First-principles data

compound & case & functional & remark & log10 of the uptake rate ratio, TiSi$_2$(001) versus SiO$_2$, 150 °C & log10 of the uptake rate ratio, TiSi$_2$(001) versus SiO$_2$, 250 °C & log10 of the uptake rate ratio, TiSi$_2$(001) versus SiO$_2$, 350 °C \\
\hline
bare C54-TiSi2(001) versus amorphous SiO2 with 4.1 OH per nm² & initial uptake of methoxo(methyl)bis(methylcyclopentadienyl)hafnium with no inhibitor, precursor at 10 Pa & transition-state theory on r²SCAN+rVV10 (no better than guessing on published processes) & this method missed its lab check on sticking probabilities; first steps on ideal surfaces, not a film's selectivity; one patch of a glass that a learned potential made; the reference surface relaxed to a lower form; the slab has a lower form; this approach missed its lab check on selectivity; uptake on TiSi2(001) may be too high & 0.1 & 0.8 & 1.8 \\